Simulation summary

copper (Fm-3m), (111) cleavage with B occupying interstitial sites on the fracture plane, Γ_B = 4.52 nm⁻² (1 per 4 primitive 2D cells), cell charge q = 0, cleaved between atomic planes spaced by 2.06 Å
functional: r2SCAN+rVV10 on r2SCAN geometries
remark: not checked against measurements
change in relaxed ideal work of fracture per B atom (energy at the new surface minus that in the bulk, negative if embrittling): -0.25 eV
relaxed (W_sep − W_sep,pure)/W_sep,pure: -4.9 %
relaxed work of separation W_sep (both surfaces combined): 3.54 J m⁻²